Computed values

Task: estimate the r2SCAN+rVV10 result for Bi3Cu4O4S4 (I4/mmm, tetragonal).
Answer: net magnetic moment 0.0 μB/atom

Task: estimate the r2SCAN+U result for barium calcium iron oxide (BaCaFe2O5) (P4/mmm, tetragonal).
Answer: net magnetic moment 0.0 μB/atom